SrCaAl (space group Pnma) was studied in r2SCAN meta-GGA, where its nearest-neighbour bond length d(Ca–Al) equals 3.24 Å and its nearest-neighbour bond length d(Sr–Al) equals 3.53 Å.